Computed values

Sc-doped, O-deficient tetragonal ZrO2 (P42/nmc) with Sc on 6.25% of cation sites and compensating vacancies on 1.56% of O sites, clamped to the polar phase's (111) plane at 0% biaxial strain, in its own lowest orientation, one quasi-random Zr30Sc2O63 cell / r2SCAN+rVV10 / crystal volume per cation-sublattice site 33.51 Å³ / mean of the two in-plane normal stresses (positive in tension) 0.8 GPa